First-principles data

CaSnSe2 (space group R-3m)
functional: PET-OMat-S (machine-learned potential)
remark: without LO-TO splitting
highest-frequency Γ mode without LO–TO splitting: 194 cm^-1

NbVMo2 (space group P4/mmm)
functional: HSE06
remark: without LO-TO splitting
highest-frequency Γ mode without LO–TO splitting: 289 cm^-1

monoclinic Cu2Al2SeS3 (space group No. 5), uniaxial [010] strain of +2%, laterally clamped
functional: PBEsol
remark: without LO-TO splitting
highest-frequency Γ mode without LO–TO splitting: 417 cm^-1

monoclinic Mg3Zn2STe4 (space group No. 8)
functional: PBEsol
remark: without LO-TO splitting
highest-frequency Γ mode without LO–TO splitting: 323 cm^-1

Mg3ZnSTe3 (space group R3m)
functional: r²SCAN+D3(BJ)-ATM
remark: without LO-TO splitting
highest-frequency Γ mode without LO–TO splitting: 305 cm^-1

tetragonal SrFeRhP2 (space group No. 119)
functional: MACE-MPA-0 (machine-learned potential)
remark: without LO-TO splitting
highest-frequency Γ mode without LO–TO splitting: 319 cm^-1

hexagonal MoVTe4 (space group No. 187), under uniaxial strain of -1.5% in the [1-100] direction
functional: rVV10
remark: without LO-TO splitting
highest-frequency Γ mode without LO–TO splitting: 281 cm^-1

LaCo2Ga2B (space group P4/mmm)
functional: HSE06
remark: without LO-TO splitting
highest-frequency Γ mode without LO–TO splitting: 507 cm^-1

rhombohedral PdGaO2 (space group No. 166)
functional: SevenNet-0 (machine-learned potential)
remark: without LO-TO splitting
highest-frequency Γ mode without LO–TO splitting: 637 cm^-1

Ba3Sb2O8 (space group R-3m), -1.2% biaxial strain in the (0001) plane
functional: HSE06
remark: without LO-TO splitting
highest-frequency Γ mode without LO–TO splitting: 791 cm^-1

TiCo2Al3 (space group P4/mmm)
functional: PBEsol
remark: without LO-TO splitting
highest-frequency Γ mode without LO–TO splitting: 399 cm^-1

tetragonal LaYAuZn (space group No. 99)
functional: MACE-MPA-0 (machine-learned potential)
remark: without LO-TO splitting
highest-frequency Γ mode without LO–TO splitting: 120 cm^-1

TlCdFBr2 (space group P21/m), +1% biaxial strain in the (001) plane
functional: r²SCAN+rVV10
remark: without LO-TO splitting
highest-frequency Γ mode without LO–TO splitting: 333 cm^-1

hexagonal Hf4InC2As (space group No. 187)
functional: MACE-MPA-0 (machine-learned potential)
remark: without LO-TO splitting
highest-frequency Γ mode without LO–TO splitting: 437 cm^-1

rhombohedral In6GaSbAs6 (space group No. 160)
functional: PET-OMAD-S (machine-learned potential)
remark: without LO-TO splitting
highest-frequency Γ mode without LO–TO splitting: 241 cm^-1

tetragonal Nb2Ag (space group No. 139)
functional: PBEsol
remark: without LO-TO splitting
highest-frequency Γ mode without LO–TO splitting: 218 cm^-1